DFT results

According to HSE, B2TeO6 [P21/c] has a calculated minimum direct energy gap of 5.46 eV. According to r²SCAN, the (10-2) surface of Mn2Cr5SbO12 [P-1] (remark: on (10−2), next to Mn and O, at a higher saddle than the lowest, with the bond at 1.06 Å) has a H$_{2}$ dissociation TS energy (r2SCAN) of 0.58 eV.